Computed values

We ran RPBE on Cu substituting for Si at the coincidence interface of tetragonal MoSi2(110) with Ti(0001) (one solute atom per 0.71 nm², matched at 4:9 surface cells, rotated by 0.1°, Ti strained by 2.8% and 2.5%) (remark: not checked against measurements; an idealized interface, with no sites tried inside the Ti; a lower structure may exist; a lower, rearranged form isn't counted) and found that its E_seg,min (from a substitutional site in bulk MoSi2, negative if bound) is 0.07 eV. We ran r2SCAN meta-GGA on S substituting for Mo at the coincidence interface of tetragonal MoSi2(110) with O-terminated α-quartz SiO2(0001) (one solute atom per 1.59 nm², matched at 9:7 surface cells, rotated by 19°, SiO2 strained by 4.4% and 4%) (remark: not checked against measurements; an idealized interface, with no sites tried inside the SiO2; the partner has distorted) and found that its E_seg,min (from a substitutional site in bulk MoSi2, negative if bound) is -6.41 eV. We ran DFT (PBEsol) on C11b MoSi2 with Sb substituted on Si sites at the (103)[010] symmetric tilt grain boundary (one segregated atom for every 0.99 nm² of boundary) (remark: not checked against measurements) and found that its E_seg,min (from a substitutional site in bulk MoSi2, negative if bound) is -0.07 eV. We ran r2SCAN meta-GGA on Sb substituted for Si at the coincidence interface of tetragonal MoSi2(110) and the Ru(0001) surface (substitution on the most open Si site at one solute atom per 1.24 nm², 7:19 surface-cell supercell, twisted 4.2°, Ru strained by 1.6% and 1.3%) (remark: not checked against measurements; an idealized interface, with no sites tried inside the Ru) and found that its energy of the segregated solute minus that of the solute on a substitutional site in bulk MoSi2 is -0.48 eV. When B substituting for Si at the coincidence interface of tetragonal MoSi2(110) with N-terminated WC-type TaN(0001) (solute replacing the most open Si atom, one per 0.71 nm², 4:9 surface-cell coincidence, 0.1° rotation, strain on TaN 2.8% and 2.5%) is calculated with r2SCAN meta-GGA (remark: not checked against measurements; an idealized interface, with no sites tried inside the TaN), the energy of the segregated solute minus that of the solute on a substitutional site in bulk MoSi2 is -0.27 eV.